With r²SCAN, we obtain for Y2ScRu5B2 in P4/mbm an interband ε2 (3 eV) of 16 and an interband ε2 (5 eV) of 11.
With r²SCAN, we obtain for MgAu3Al in Pmmm an interband ε2 (0.5 eV) of 69, an interband ε2 (0.75 eV) of 56, an interband ε2 (1 eV) of 47, an interband ε2 (1.25 eV) of 31, an interband ε2 (1.5 eV) of 20 and an interband ε2 (2 eV) of 14.
With r²SCAN, we obtain for IrZnGe2 in Cmcm an interband ε2 (0.5 eV) of 20, an interband ε2 (0.75 eV) of 16, an interband ε2 (1 eV) of 23, an interband ε2 (1.25 eV) of 24, an interband ε2 (1.5 eV) of 17 and an interband ε2 (2 eV) of 19.
Calculations on Mn2RhPt in P4/mmm with r²SCAN yield an interband ε2 (3 eV) of 21 and an interband ε2 (5 eV) of 5.8.
With r²SCAN, we obtain for AgAu3 in P6_3/mmc an interband ε2 (3 eV) of 7.0 and an interband ε2 (5 eV) of 4.3.
With r²SCAN, we obtain for LaPdCu2Ga2 in Cmmm an interband ε2 (3 eV) of 12 and an interband ε2 (5 eV) of 8.1.
With r²SCAN, we obtain for Ni2RhGe in Fmmm an interband ε2 (3 eV) of 14 and an interband ε2 (5 eV) of 7.5.
With r²SCAN, we obtain for Y6Zn2In in Immm an interband ε2 (3 eV) of 8.9 and an interband ε2 (5 eV) of 5.6.
Calculations on ErNi2B2 in C2/c with r²SCAN yield an interband ε2 (3 eV) of 11 and an interband ε2 (5 eV) of 6.2.
With r²SCAN, we obtain for CaMgIn3 in I-4m2 an interband ε2 (0.5 eV) of 15, an interband ε2 (0.75 eV) of 15, an interband ε2 (1 eV) of 21, an interband ε2 (1.25 eV) of 30, an interband ε2 (1.5 eV) of 28 and an interband ε2 (2 eV) of 30.
Calculations on MgPd4Al3 in P4/mmm with r²SCAN yield an interband ε2 (3 eV) of 6.2 and an interband ε2 (5 eV) of 5.6.
Calculations on BaPtGaAl2 in I4mm with r²SCAN yield an interband ε2 (0.5 eV) of 28, an interband ε2 (0.75 eV) of 27, an interband ε2 (1 eV) of 43, an interband ε2 (1.25 eV) of 42, an interband ε2 (1.5 eV) of 25 and an interband ε2 (2 eV) of 18.